Computed values

- pentatungsten trisilicide in I4/mcm, vacancy-mediated W self-diffusion jump, 2.47 Å jump with fractional vector 0, 0, -0.5, from the 4b W site to an equivalent one: LAK + a wind-force scattering model (remark: the same calculation in r2SCAN missed its lab check; its sign is often wrong in transition metals) electromigration wind-force coefficient K, Z*_wind × ρ, with j parallel to the jump vector (negative = force in the direction of electron flow) -78 μΩ-cm
- amorphous InGaZnO4 with 6.9 OH per nm², O atom (bonded to C, and to Ga of the surface; accepting an H bond from O) of intact adsorbed hexafluoroacetylacetone (enol), coverage 0.86 per nm²: r²SCAN ΔSCF on r²SCAN+rVV10 geometries (remark: not checked against measurements; one small patch, and a learned potential made the glass; the surface is metastable, as it has a lower form; at best metastable, as a reacted form is lower; a bond of the surface opens) core-level O 1s binding-energy shift (relative to O bonded to C in gaseous Hhfac) -2.01 eV, initial-state part of the O 1s shift (relative to O bonded to C in gaseous Hhfac) -1.04 eV, final-state (screening) part of the O 1s shift (relative to O bonded to C in gaseous Hhfac) -0.97 eV
- TiAlN2 in I41/amd, interstitial Mo, an ordered alloy: RPBE on r²SCAN geometries (remark: not checked against measurements; it pushes an atom of Al off its site) solution energy of Mo relative to bulk Mo 9.06 eV
- α-cristobalite SiO₂(101) with 2.4 -OSi(CH3)3 nm⁻² and 2.4 OH nm⁻², etch step (*O)Si(CH3)3 + SF4(g) → (*O)SiF(CH3)2 + CH3(SF3)(g) (SF4 replacing CH3), 1.63 nm² cell: ωB97M-V//r²SCAN+rVV10 with a CCSD(T) cluster correction (remark: r2SCAN+rVV10 missed its lab check on barriers; a lower path may exist) activation barrier relative to the adsorbed state 2.45 eV, ETS relative to the separated reactants 2.11 eV, reverse barrier from the adsorbed products 4.75 eV, effective barrier including desorption, defined as the largest rise from any state to a later state 2.45 eV
- bare NiSi(010), in the setting Pnma, whose b is the shortest axis, C atom (in C3H5O; bonded to 3 H and C) of reacted EtCOOH (split into C3H5O (on Ni and Si) and OH (on Si)), coverage 0.89 per nm²: r²SCAN+rVV10 (remark: the thin slab distorts; the surface is metastable, as it has a lower form; other products may be lower) bond distance R(C–H) 1.09 Å, internuclear distance of the carbon-carbon bond 1.53 Å, vertical position with respect to the top non-H surface atom prior to adsorption 3.8 Å
- cobalt in P6₃/mmc, O atoms dispersed at random in the lattice interstices, 6.2 per 100 lattice sites, begun with parallel moments: r²SCAN on PBEsol geometries (remark: this functional tends to overestimate metals' moments) density of states at the Fermi level 0.74 states/(eV atom)
- intrinsic SF on (111) in random-alloy ZB In₀.₂₅Al₀.₇₅P, without segregation: HSE06 on r²SCAN geometries (remark: the same calculation in r2SCAN missed its lab check) stacking fault energy 17.4 mJ/m²
- one Bi atom on free-standing pristine monolayer 1H-TaS2, where it lands, in a periodic sheet of 48 atoms: rev-vdW-DF2 WF, atom side 5.13 eV
- Zr₅Sb₃As in P6₃/mcm, r2SCAN structure: r²SCAN with spin–orbit coupling resistivity–mean free path product for transport along a, constant-λ approximation 23.8 ×10⁻¹⁶ Ω m², ρλ along the c axis at constant λ 14.0 ×10⁻¹⁶ Ω m², ρ×λ figure of merit (constant mean free path, from the isotropic average of the conductivity tensor) 19.3 ×10⁻¹⁶ Ω m²
- CH₃NH₂* → CH₂NH₂* + H* on Ru(0001): harmonic transition-state theory on RPBE//rev-vdW-DF2 200 °C forward rate constant, log10(k/s⁻¹) 4.0, 300 °C forward rate constant, log10(k/s⁻¹) 5.4, 400 °C forward rate constant, log10(k/s⁻¹) 6.4, log10 of the backward rate constant in site⁻¹ s⁻¹ at 300 °C and unit coverages 6.0, common logarithm of the reaction probability per molecule striking the surface from the gas at 300 °C -6.3
- CaF2-type cobalt disilicide, vacancy–Re complex (VCo–ReCo), in the lowest form on its migration path: DFT-PBEsol (remark: not checked against measurements) relaxation volume ΔV_rel 2.8 Å3
- clean Cu(111), ethanol adsorbed, 0.88 nm² cell: RPBE//r²SCAN+rVV10 (remark: not checked against measurements) molecular adsorption energy (negative if bound) 0.21 eV
- parallel-stacked bilayer H-MoTe₂ (AbA BcB), sites lettered from the bottom, anions in capitals: rev-vdW-DF2 with spin-orbit coupling (remark: not checked against measurements) VBM at K relative to the vacuum level above -4.955 eV, layer 1 character of the valence-band maximum (bottom layer = 1) 2 %, layer 2 character of the valence-band maximum (bottom layer = 1) 98 %, EC − E_vac,top at 0.57 of the Γ→K path -4.055 eV, CBM weight on layer 1 from the bottom 62 %, CBM weight on layer 2 from the bottom 38 %
- an O vacancy in a stack of amorphous Al2O3 between TiN(001) electrodes with 5.2 more O per nm², 7.7 Å from the electrode's outer plane at interface 2, in the amorphous Al2O3, at a site bonded to 4 Al, 8.6×10¹³ per cm²: DFT-HSE06 (remark: one site in one model; only metastable here) stable charge state for EF at the electrode Fermi level 2 e, defect-induced gain in Bader electrons of the electrode 0.73, shortest distance across the vacancy, Al-Al 2.89 Å
- reaction 2 Ni(iPr-dad)2(g) + 1/2 Si2Cl6(g) → Ni2Si(s) + 2 iPr-dad(g) + 2 CH3CHCH2(g) + 2 CH2CCH2(g) + 4 HCN(g) + 5/2 H2(g) + 3 HCl(g), iPr-dad: 1,4-diisopropyl-1,4-diazabutadiene: rev-vdW-DF2 (remark: this method missed its lab check, putting depositions too far uphill) reaction energy from total electronic energies 13.55 eV, ΔrG at 200 °C, pi = 1 bar for every gas 1.70 eV, ΔrG at 300 °C, pi = 1 bar for every gas -0.42 eV, ΔrG at 400 °C, pi = 1 bar for every gas -2.54 eV
- gas-phase dissociative electron attachment e⁻ + TiCl3(acac) → TiCl3 + acac⁻, acac: acetylacetonato: B2GP-PLYP-D3(BJ)//ωB97X-D3(BJ) (remark: not checked against measurements) 0 K thermochemical threshold energy 1.30 eV